HSE06 gives C on O's site in monoclinic HfO2 in P21/c a metastable (+4/+5) level relative to the valence band maximum of 1.36 eV, a metastable (+4/+5) level's depth below the conduction band minimum of 4.32 eV, a metastable (+2/+3) level relative to the valence band maximum of 2.95 eV, a metastable (+2/+3) level's depth below the conduction band minimum of 2.74 eV, a metastable (+1/+2) level relative to the valence band maximum of 2.79 eV and a metastable (+1/+2) level's depth below the conduction band minimum of 2.90 eV.